DFT results

Q: What does r2SCAN+rVV10 give for triclinic WTe$_4$O$_5$F$_{20}$ [P-1]?
A: The self-trapped hole (STH) level above E$_v$ is 2.99 eV and the hole self-trapping energy is 1.29 eV.

Task: estimate the r²SCAN result for triclinic Hf$_3$ZrO$_8$ [P-1].
Answer: self-trapped hole (STH) level above E$_v$ 1.28 eV, hole self-trapping energy 0.39 eV and O-site self-trapped hole (STH) level above the valence band edge 1.28 eV

Task: estimate the r²SCAN result for monoclinic KLiCuPO$_4$ [C2].
Answer: self-trapped hole (STH) level above E$_v$ 2.26 eV and hole self-trapping energy 1.16 eV